Calculated properties

According to DFT-r2SCAN, L12 FeCu3 (Pm-3m, cubic) (remark: not the ground state) has a density of states within about 0.2 eV of the Fermi level of 1.138 states/eV per atom, a mean Fermi velocity of 2.441 10⁵ m/s, a spin polarisation near the Fermi level of -72.89 % and a largest spin moment on one atom of 3.007 μB. According to DFT-PBEsol, rhombohedral ZrNb4C2N3 (R3m, rhombohedral) (-0.8% biaxial strain in the (0001) plane) has a density of states within about 0.2 eV of the Fermi level of 0.394 states/eV per atom, an energy relative to the unstrained cell of 2.219 meV/atom and a mean in-plane stress, positive in tension of -3.973 GPa. At the DFT-PBEsol level, Li3Zr2Ir3B (R3m) shows a density of states within about 0.2 eV of the Fermi level of 0.585 states/eV per atom. According to DFT-r2SCAN, tetragonal cadmium copper oxide (CdCuO2) (P4/mmm, tetragonal) has a density of states within about 0.2 eV of the Fermi level of 0.180 states/eV per atom and a mean Fermi velocity of 6.498 10⁵ m/s. At the DFT-r2SCAN level, tetragonal strontium bismuth tantalum oxide (Sr2BiTaO6) (P4/mmm, tetragonal) shows a density of states within about 0.2 eV of the Fermi level of 0.096 states/eV per atom. According to DFT-PBEsol, tetragonal Ni2Cu3Al5 intermetallic (P4/mmm, tetragonal) (+4.5% shear strain between [001] and [100]) has a density of states within about 0.2 eV of the Fermi level of 0.231 states/eV per atom. According to rev-vdW-DF2, Zr3VC4 (Pm-3m) has a density of states within about 0.2 eV of the Fermi level of 0.358 states/eV per atom. At the DFT-r2SCAN level, hexagonal indium cobalt antimonide (InCo2Sb) (P-6m2, hexagonal) shows a density of states within about 0.2 eV of the Fermi level of 0.542 states/eV per atom, a mean Fermi velocity of 5.309 10⁵ m/s, a spin polarisation near the Fermi level of -14.17 % and a largest spin moment on one atom of 1.282 μB. At the DFT-PBEsol level, Zr2V3Mn (R-3m) shows a density of states within about 0.2 eV of the Fermi level of 1.183 states/eV per atom. At the DFT-r2SCAN level, orthorhombic niobium zirconium vanadium silicide (NbZrV2Si4) (Pmm2, orthorhombic) (at 12 GPa) shows a density of states within about 0.2 eV of the Fermi level of 0.596 states/eV per atom. At the DFT-PBE level, Ta4VC5 (R-3m) (+2% biaxial strain in the (0001) plane) shows a density of states within about 0.2 eV of the Fermi level of 0.398 states/eV per atom, an energy relative to the unstrained cell of 14.92 meV/atom and a mean in-plane stress, positive in tension of 10.79 GPa. According to DFT (LDA), cubic bismuth ruthenium aluminum oxide (Bi2RuAlO6) (Fm-3m, cubic) (at 8 GPa) has a density of states within about 0.2 eV of the Fermi level of 0.436 states/eV per atom. According to DFT-PBE, tetragonal HfTaCN (P4/mmm, tetragonal) has a density of states within about 0.2 eV of the Fermi level of 0.327 states/eV per atom and a mean Fermi velocity of 8.800 10⁵ m/s. At the DFT-PBE level, monoclinic cobalt platinum nickel silicide (Co2PtNiSi4) (Pm, monoclinic) shows a density of states within about 0.2 eV of the Fermi level of 0.276 states/eV per atom. According to DFT-PBE, hexagonal titanium gallium boride (Ti2GaB) (P6_3/mmc, hexagonal) (on the lattice of Ti2GaC) has a density of states within about 0.2 eV of the Fermi level of 0.665 states/eV per atom. According to DFT-PBEsol, hexagonal V3As2Se3 (P-62m, hexagonal) has a density of states within about 0.2 eV of the Fermi level of 0.758 states/eV per atom, a spin polarisation near the Fermi level of 40.64 % and a largest spin moment on one atom of 0.976 μB. According to RPBE, monoclinic NiCuAl2 intermetallic (Cm, monoclinic) (on the lattice of AgCuAl2) has a density of states within about 0.2 eV of the Fermi level of 0.335 states/eV per atom and a mean Fermi velocity of 6.621 10⁵ m/s. At the DFT-PBE level, rhombohedral Cu3SbS4 (R3m, rhombohedral) (at 1.5 GPa) shows a density of states within about 0.2 eV of the Fermi level of 0.611 states/eV per atom. According to PW91, trigonal tantalum tungsten molybdenum nitride (TaW2MoN4) (P3m1, trigonal) (+1.2% biaxial strain in the (0001) plane) has a density of states within about 0.2 eV of the Fermi level of 0.706 states/eV per atom. According to DFT-PBEsol, GaAlO3 (Pm-3m) has a density of states within about 0.2 eV of the Fermi level of 0.429 states/eV per atom. According to DFT-PBE, trigonal tantalum niobium carbide (TaNb2C3) (P-3m1, trigonal) (+2.4% uniaxial strain along [0001]) has a density of states within about 0.2 eV of the Fermi level of 0.344 states/eV per atom, an energy relative to the unstrained cell of 8.787 meV/atom and a uniaxial stress, positive in tension of 10.41 GPa. At the r2SCAN+rVV10 level, trigonal GeSi3C3Sn (P3m1, trigonal) (at 4.5 GPa) shows a density of states within about 0.2 eV of the Fermi level of 0.197 states/eV per atom. According to GFN1-xTB (tight binding), hexagonal TiSSe (P-6m2, hexagonal) (remark: doubtful: it relaxed to a cell whose proportions differ from the given one's by over 8%) has a density of states within about 0.2 eV of the Fermi level of 0.595 states/eV per atom. At the DFT (LDA) level, Co2Cu (I4/mcm) shows a density of states within about 0.2 eV of the Fermi level of 1.198 states/eV per atom, a spin polarisation near the Fermi level of -71.85 % and a largest spin moment on one atom of 1.577 μB. At the DFT-r2SCAN level, cubic ScRuGa2 intermetallic (Fm-3m, cubic) shows a density of states within about 0.2 eV of the Fermi level of 0.401 states/eV per atom and a mean Fermi velocity of 5.737 10⁵ m/s. At the DFT-r2SCAN level, trigonal cobalt iridium nickel silicide (CoIrNiSi6) (P3m1, trigonal) shows a density of states within about 0.2 eV of the Fermi level of 0.225 states/eV per atom. At the DFT-PBE level, TaNbRu2 (P4/mmm) shows a density of states within about 0.2 eV of the Fermi level of 0.861 states/eV per atom. At the DFT-PBE level, ZrTiGe2Si2 (F222) (+0.75% biaxial strain in the (001) plane) shows a density of states within about 0.2 eV of the Fermi level of 0.360 states/eV per atom, an energy relative to the unstrained cell of 1.408 meV/atom and a mean in-plane stress, positive in tension of 1.974 GPa. According to DFT (LDA), HfN (P63/mmc) (started as NiAs type) has a density of states within about 0.2 eV of the Fermi level of 0.371 states/eV per atom and a mean Fermi velocity of 5.477 10⁵ m/s. At the DFT-PBE level, orthorhombic FeCo7 intermetallic (Cmm2, orthorhombic) (+2% uniaxial strain along [010]) shows a density of states within about 0.2 eV of the Fermi level of 0.912 states/eV per atom, a spin polarisation near the Fermi level of -67.53 %, a largest spin moment on one atom of 2.578 μB, an energy relative to the unstrained cell of 4.373 meV/atom and a uniaxial stress, positive in tension of 6.274 GPa. At the DFT (LDA) level, InCu3O2 (R-3m) (at 7.5 GPa) shows a density of states within about 0.2 eV of the Fermi level of 0.121 states/eV per atom. At the DFT-r2SCAN level, tetragonal TiTaAl6 intermetallic (P4/mmm, tetragonal) shows a density of states within about 0.2 eV of the Fermi level of 0.255 states/eV per atom.